We ran GGA-PBEsol on Ruddlesden-Popper Sr4Ti3O10 with 1 La_Sr + 1 Sc_Ti in a supercell of 2 formula units (lowest-energy arrangement among those sampled, no residual stress, space group P1, a ≤ b on the ideal Ruddlesden-Popper lattice) (remark: not checked against measurements; the Ruddlesden-Popper cell can't hold tilts that may lower it; includes local shifts around the defects) and found that its average polar displacement of Ti along a is 0.006 angstrom, its site-averaged Ti polar displacement δ_b is 0.016 angstrom and its average polar displacement of Ti along c is 0.029 angstrom. We ran HSE06 on Mo-site Ir (IrMo) in 2H-MoSe2 and found that its Ir–Se nearest-neighbour bond length for charge +1 is 2.43 angstrom, its off-centre displacement of the Ir atom at charge +1 is 0.31 angstrom, its Ir–Se nearest-neighbour bond length for charge 0 is 2.44 angstrom, its off-centre displacement of the Ir atom at charge 0 is 0.31 angstrom, its Ir–Se nearest-neighbour bond length for charge -1 is 2.39 angstrom and its off-centre displacement of the Ir atom at charge -1 is 0.63 angstrom. We ran RPBE-D3//r2SCAN+rVV10 on HNMe2 adsorbed on bare monoclinic WO3(001) (coverage 0.92 per nm², intact) and found that its ΔE_ads (negative means binding) is -1.31 eV. We ran r2SCAN+rVV10//rev-vdW-DF2 on the reaction Zr(N(CH3)2)4(g) + 3/2 [Al(N(CH3)2)3]2(g) → ZrAl3(s) + 13 CH3NCH2(g) + 13/2 H2(g) (remark: this method missed its lab check, putting depositions too far uphill) and found that its reaction energy (electronic) is 22.48 eV, its thermodynamic driving force as ΔG of reaction at 200 °C, each gas at 1 bar is 7.88 eV, its thermodynamic driving force as ΔG of reaction at 300 °C, each gas at 1 bar is 5.33 eV and its thermodynamic driving force as ΔG of reaction at 400 °C, each gas at 1 bar is 2.77 eV. We ran PBEsol on r2SCAN geometries on interstitial Ga in amorphous Pd80Si20 (largest-void insertion with ionic relaxation, mean of the per-site values) (remark: not checked against measurements; a learned potential made the glass; other atoms move most in some hops) and found that its solution energy at the saddle point of the lowest-barrier hop, relative to bulk Ga is -0.19 eV. We ran binary-encounter-Bethe (BEB) theory on G0W0 levels//ωB97X-D3(BJ) on gaseous SnBrI (name: bromoiodotin) (remark: this method missed its lab check) and found that its maximum total electron-impact ionization cross section is 14.8 Å². We ran rev-vdW-DF2 on the band of the N-C stretch of CH3 bonded to N (mixed with the C-C stretch of CH3 bonded to C; 3 modes per cell) at the reacting site after the step Si-H* + Hf(NEtMe)4 → Si-Hf(NEtMe)3* + HNEtMe on Si0.5Ge0.5(100)-(2×1), with one H on each dimer atom (1.2 nm² cell) (remark: not checked against measurements; one random arrangement of the alloy; the product may have lower forms) and found that its per-cell infrared absorption intensity for light polarized normal to the surface is 9.0 km/mol. When an O atom (bonded to 1 In, 1 Ga and 2 Zn; 3.97 Å from the defect) at an O vacancy holding one H (charge -1; as H on metal; the missing O was bonded to 1 In, 1 Ga and 2 Zn; nearest metals Ga at 1.7 Å, Zn at 1.9 Å, In at 2.1 Å, Zn at 2.2 Å and Zn at 3.4 Å) in amorphous InGaZnO4 (cooled at 270 K/ps) is calculated with r²SCAN (remark: not checked against measurements; a learned potential made the glass; metals trap two of the electrons, and in HSE06 such forms are almost never as stable as charge +1; without the cell's charged background, about 0.2 eV higher per unit of positive charge; with the core hole its sign may differ), the initial-state O 1s core-level binding energy shift relative to the O average in the defect-free film is 0.11 eV and the change in the atom's initial-state O 1s binding energy on introducing the defect is 0.01 eV. When vanadium (V, which isn't a vacancy) on Ti's site in anatase TiO2 [I41/amd] (charge +2, spin 1/2, about C1 symmetry, nucleus: O with 3 Ti at 1.91 to 2.00 Å, 2.72 Å from the atom with the most spin, mean of 2 alike) is calculated with PBEsol on HSE06 geometries (remark: a lower, rearranged state exists; the sign means little, as η is near 1), the C_Q(¹⁷O) is -1.01 MHz. We ran r²SCAN on fcc Cu Σ9 (114)[1-10] symmetrical tilt grain boundary with In impurity (on the most open Cu site of the GB, 1 solute/1.08 nm²) (remark: this method missed its lab check) and found that its solute segregation energy, referenced to a substitutional site in bulk Cu (negative values favour segregation) is -0.62 eV. We ran r2SCAN ΔSCF on r2SCAN+rVV10 geometries on an O atom (in H2O, which has no bond to the surface; bonded to 2 H) of reacted H2O2 (split into H2O (with no bond to the surface) and O (on Si)) on Si(111) slab with every first-layer Si singly terminated by Cl (coverage = 0.87/nm2) (remark: other products may be lower) and found that its O 1s BE (vs. E_vac of the adsorbate-free surface, one-point calibration to experiment) is 537.96 eV. We ran PW6B95-D3(BJ)//ωB97X-D3(BJ) on the homogeneous gas-phase protolytic reaction between WCl2I3 and HI producing WClI4 and HCl (remark: the same calculation in ωB97M-V missed its lab check on activation energies; strong spin-orbit coupling is left out) and found that its doublet TS enthalpy relative to isolated reactants (T = 298 K) is 13.6 kJ/mol. We ran HSE06 on Y-site Al complexed with Y-site Hf (AlY–HfY) in cubic Y2O3 (charge 0, spin 1/2, on the Y site with 6 O at a mean 2.28 Å and the Y site with 6 O at a mean 2.28 Å, about C1 symmetry, nucleus: O with 1 Hf at 2.08 Å and 3 Y at 2.27 to 2.33 Å, 4.16 Å from the atom with the most spin) and found that its p-projected spin magnetization within the atom's PAW sphere is 0.009 electrons. When a surface Si atom (bonded to 3 N, and to F of the adsorbate; 0.2 Å below the adsorbate-free surface's top heavy atom; one of 2 alike) beside reacted F2 (split into 2 × F (on Si)) on adsorbate-free β-Si3N4(0001) (coverage = 0.67/nm2) is calculated with PBEsol ΔSCF on r2SCAN+rVV10 geometries (remark: its lab check passed, but had no case like this; the surface is metastable, as it has a lower form; other products may be lower), the Si 2p3/2 BE (vs. E_vac of the adsorbate-free surface, one-point calibration to experiment) is 106.57 eV and the Si 2p3/2 BE shift from the substrate signal is -0.15 eV. When Cd migration by the interstitial mechanism in Ti5Si3 [P63/mcm] is calculated with PBEsol on r2SCAN geometries (remark: not checked against measurements; a structure wasn't relaxed in its final electronic state), the activation energy for migration in the [001] direction is 1.24 eV, the upper bound on the migration barrier for three-dimensional diffusion is 4.24 eV, the highest saddle-point energy along the Cd diffusion path relative to bulk Cd is 3.51 eV, the true interstitial energy above the ground-state configuration on a host lattice site is 0.53 eV and the interstitial migration energy E_m along a path that never takes a substitutional site is 0.72 eV. We ran r²SCAN on a Ga atom (neighbours O at 1.84, 2.01, 2.04 and 2.07 Å; H at 1.68 Å; nearest metal Zn at 2.80 Å; 1.68 Å from the defect) at an O vacancy holding two H (charge +2; as one H on metal and a hydroxyl; the missing O was bonded to 2 In and 1 Ga; nearest metals Ga at 1.8 Å, In at 2.3 Å, In at 2.4 Å, Zn at 3.4 Å and Zn at 3.7 Å) in amorphous In-Ga-Zn oxide (In:Ga:Zn = 5:1:6) (remark: such values missed their lab check; a learned potential made the glass) and found that its C_Q(⁷¹Ga) is -26.1 MHz and its electric-field-gradient (EFG) asymmetry η is 0.63.